Calculated properties

Task: estimate the optB88-vdW result for RhAlMo2 (P4/mmm).
Answer: density of states within about 0.2 eV of the Fermi level 0.616 states/eV per atom and mean Fermi velocity 3.379 10⁵ m/s

Task: estimate the r²SCAN+SOC result for CaRaSe2 (R-3m).
Answer: hole mass (harmonic mean over directions) 0.442 m_e

Task: estimate the DFT-r2SCAN result for Sc3Sb2S (P-3m1).
Answer: resistivity at 300 K 41.4 μΩ cm

Task: estimate the HSE06+BSE result for zinc-blende AlP (F-43m).
Answer: refractive index at 589 nm with excitons 3.112
Measurements on AlP (F-43m) find a refractive index of 3.027 (at 506 nm, at the band gap energy).

Task: estimate the rVV10 result for germanium monosulfide (R-3m) (remark: without LO-TO splitting).
Answer: highest zone-center phonon frequency 328 cm⁻¹

Task: estimate the HSE06+D3 result for NOClF4 (I4cm) (at 1.5 GPa).
Answer: calculated band gap 3.79 eV

Task: estimate the DFT-HSE06 result for Cu2GaIn3 (P-4m2) (remark: without LO-TO splitting).
Answer: highest zone-center phonon frequency 186 cm⁻¹

Q: What does AM05 give for GaTiMg2 (P4/mmm)?
A: The density of states within about 0.2 eV of the Fermi level is 0.589 states/eV per atom and the mean Fermi velocity is 3.571 10⁵ m/s.